| formula | symmetry | system | method | remark | result |
|---|---|---|---|---|---|
| K2H2FeOF5 | C2/c | cesium atom occupying a potassium lattice site (Cs_{K}), 1 in every 8 substituted | PBEsol+DMFT | - | largest lasting moment of a d shell in the paramagnet 4.796 μB; largest instantaneous moment of a d shell 4.815 μB |
| SrPtGa | P-6m2 | neutral nitrogen interstitial defect (N_{i}), 24-atom supercell, referenced to the pure elements | LDA | doubtful: it includes the strain energy of another functional's geometry | formation energy -1.2 eV |
| PdCuIn4 | I422 | (100) surface, 9.9 Å film | EV93 | - | work function 3.3 eV |
| Pb2CdTe3 | Immm | - | PBEsol | - | lowest optical phonon at the zone centre (negative if imaginary) -31.66 cm⁻¹ |
| LaAuGa6 | P4/mmm | - | HSE06 | doubtful: it includes the strain energy of another functional's geometry | formation energy -0.5 eV per atom |
| (11-20)-oriented wurtzite CdO surface | - | 3.6 Å slab | PBEsol | - | ionization potential 6.1 eV |
| Pd2Au8Ag | - | (110) film, around 8 Å in thickness, indices relative to the ordered structure's axes, outermost Au exchanged for Hg | vdW-DF-cx | - | work function 4.3 eV |
| (11-20)-oriented AuCu5Sn6 surface | P-31m | 7.2 Å slab | HISS | - | work function 4.4 eV |
| Sr2SnO4 | P42/ncm | chromium atom occupying a tin lattice site (Cr_{Sn}), 1 in every 4 substituted | WC | doubtful: it includes the strain energy of another functional's geometry | substitution energy -1.0 eV |
| H2P2ZrO6 | P-3 | sheet, 2 layers | rVV10 | - | electron affinity 2.3 eV |
| TiV2MoO10 | P4 | neutral O vacancy (next to 1 Mo), 28-atom cell | r2SCAN+rVV10 | doubtful: differences from other cells or methods may come from unequal k-meshes, smearings or other settings | largest spin moment on one atom 0.921 μB |
| LaY5Al4 | P4/mmm | - | r2SCAN | - | volume 26 Å³ per atom |
| half-Heusler TaCoSn | - | molybdenum atom occupying a tantalum lattice site (Mo_{Ta}), 1 in every 8 substituted | PBEsol | - | substitution energy 1.5 eV |
| ordered InGaSe2.5Te0.5 | P1 | neutral indium self-interstitial (In_{i}), 30-atom supercell, referenced to the pure elements | r2SCAN+D3(BJ) | - | formation energy 0.8 eV |
| La3In2 | Immm | - | PET-OMat-S (machine-learned potential) | - | bulk modulus 38 GPa |
| Zr4SO3H4Br4 | R3m | - | LDA | doubtful: it includes the strain energy of another functional's geometry | energy of mixing from ZrSHBr and ZrOHBr in the R3m structure 13.62 meV/atom |